Computed values

We ran BEEF-vdW on CsRb$_3$Fe$_2$O$_4$ (cesium rubidium iron oxide) (space group #38) and found that its net magnetization is 0.80 μ_B/atom.
When As1 Cd1 Ge1 Sb1 (space group #9) (in the unit cell of CdSnAsSb) is calculated with GGA-PBEsol (remark: without LO-TO splitting), the ω$_{max}$(Γ) is 209 1/cm.
We ran SevenNet-0 (machine-learned potential) on the Mo-Pt-Ag compound Mo$_2$PtAg (space group #25) (remark: without LO-TO splitting) and found that its ω$_{max}$(Γ) is 181 1/cm.
When RbKAuAs (rubidium potassium gold arsenide) (space group #11) is calculated with optB88-vdW, the volume is 31.4 Å^3/atom.